PET-OMat-S (machine-learned potential) gives CaHfNi2C2 (No. 115) (ε_biax = -2% in the (001) plane) an elastic strain energy of 13.06 meV/atom and a direction-averaged in-plane stress σ_ip (positive for tension) of -7.354 GPa.